First-principles data

An O atom (bonded to 2 In and 2 Zn; 3.34 Å from the defect) at an O vacancy (charge +2; the missing O was bonded to 1 In, 1 Ga and 1 Zn; nearest metals In at 1.7 Å, Zn at 2.1 Å, Zn at 3.0 Å, Ga at 3.1 Å and Ga at 3.4 Å) in InGaZnO4 (amorphous) was studied in HSE06 on r²SCAN geometries (remark: such values missed their lab check; a learned potential made the glass; includes a lasting rearrangement of the glass), where its nuclear quadrupole coupling constant C_Q of ¹⁷O equals 3.28 MHz.
Within r²SCAN + a Boltzmann size-effect model, scandium ruthenium carbide (ScRu3C) in #221 ((001) top surface, current in that plane and perpendicular to [100], single crystal with fully diffuse surfaces) (remark: not checked against measurements; its bulk resistivity comes from a calculation that missed its lab check) is found to have a resistivity at 295 K for a film thickness of 5 nm of 31.0 micro-ohm cm, a resistivity at 295 K for a film thickness of 10 nm of 22.0 micro-ohm cm and a resistivity at 295 K for a film thickness of 20 nm of 17.2 micro-ohm cm.
Within rev-vdW-DF2, the decomposition step of surface-bound cyclic C(CC)CHCHCHCHCH to cyclic C(CC)CCHCHCHCH plus adsorbed H on Mo(111) is found to have a C–H distance in the transition state, breaking bond of 1.69 Å, an abs(ν_imag) at the TS, rigid slab of 900 cm^-1, a Q_ads^TS (Bader, net) of -2.40 e and a zero-point energy contribution to the forward activation barrier of -0.20 eV.
an extra Cu atom in amorphous Ru37Ta37N26 (relaxed from the largest voids, mean over sites) was studied in PBEsol on r²SCAN geometries (remark: not checked against measurements; a learned potential made the glass), where its insertion energy relative to bulk Cu equals 1.02 eV.
Within r²SCAN+rVV10, 3-hexyne adsorbed on TiN(111), with a full layer of O in the places of the next N (coverage 0.68 per nm², intact) (remark: an idealized termination; a bond of the surface opens) is found to have a shortest adsorbate–surface C–Ti distance of 2.35 Å and a maximum change in C–C bond length upon adsorption of 0.020 Å.
Within r²SCAN+rVV10, O2 on amorphous Si3N4 (4.3 NH2 and 4.3 NH per nm²) (coverage 0.86 per nm², intact) (remark: one small patch, and a learned potential made the glass; the surface is metastable, as it has a lower form; at best metastable, as a reacted form is lower in r2SCAN+rVV10) is found to have a net QTAIM charge of the adsorbate of -0.03 e, a vacuum energy level shift on adsorption of 0.03 eV and a size of the Hirshfeld-partitioned spin moment on the adsorbed species of 1.96 Bohr magnetons.
Within r²SCAN with semicore states, a Ga atom (bonded to 5 O at 1.84 to 2.25 Å) in amorphous Ga-Zn oxide (Ga:Zn = 5:1) (defect-free, quenched sample 1) (remark: such values missed their lab check; a learned potential made the glass) is found to have a ⁷¹Ga quadrupolar coupling constant C_Q of 18.6 MHz.
W(110) with one W atom 2.2 Å below the surface replaced by I was studied in rev-vdW-DF2 (remark: this method missed its lab check on pure metals), where its I_W defect formation energy with chemical potentials fixed by gas-phase HI minus ½ H2 for I and the elemental solid for W equals 4.82 eV and its energy of segregation from the corresponding site 4.4 Å deep to this site (negative if favorable) equals 0.22 eV.
Within DFT (PBEsol), Pbca-Hf0.5Zr0.5O2 (antipolar orthorhombic polymorph) (clamped to the polar phase's (001) plane at +2% biaxial strain, in its own lowest orientation, one quasi-random Hf16Zr16O64 cell) (remark: not checked against measurements) is found to have a pseudocubic short-axis length of 4.927 Å, a second-longest pseudocubic lattice parameter of 5.135 Å and a largest pseudocubic lattice parameter of 5.347 Å.
The band of the antisymmetric C-H stretch of CH3 bonded to C (5 modes per cell) at the reacting site after the step N-H* + Hf(NEtMe)4 → N-Hf(NEtMe)3* + HNEtMe on α-cristobalite SiO2(101) with 4.9 NH2 per nm² (1.6 nm² cell) was studied in DFT (PBEsol) (remark: not checked against measurements; one of several forms of this termination; the product may have lower forms), where its absolute IR intensity A per cell (E-field perpendicular to the surface) equals 25 km/mol.
Within transition-state theory on optB88-vdW//r²SCAN+rVV10, the reaction C2H5O* + H2O → EtOH + OH* at a full inhibitor layer of ethanol (bound by EtOH → C2H5O* + ½ H2; 4.7 per nm²) on Cu(111) (clean surface) (1.48 nm² cell, gas at 10 Pa) (remark: r2SCAN+rVV10 missed its lab check on layers' densities and losses) is found to have a log10 of the reverse rate constant in s⁻¹ at 250 °C of 11.3, an E_a,des of the gaseous product at 250 °C (Arrhenius) of 0.74 eV, a lg(k_des/s⁻¹) for gaseous product desorption, T = 250 °C of 9.9 and a log10 γ (γ = reaction probability per collision) at 250 °C of -3.2.
Within DLPNO-CCSD(T)/CBS//B3LYP-D4 plus ωB97M-V/SMD solvation, Si–Si bond cleavage by water in the Si cluster model Si(OH)3-SiH3 in the aqueous phase (4 further explicit waters, in pure water, associative path) (remark: this method missed its lab check; in ωB97M-V/SMD it lies below a neighboring minimum, so is no barrier from that side) is found to have a ΔG‡(TS1) vs. separated reactants (Si–O formation, 25 °C) of 58.3 kJ/mol.